DFT results

crystal  symmetry  functional  atomic volume [Å³/atom]
Al6As2PSb3  P31m  PET-MAD-S 1.6 (machine-learned potential)  25.7
Zn3STe2  F222, orthorhombic  PET-OMAD-S (machine-learned potential)  24.9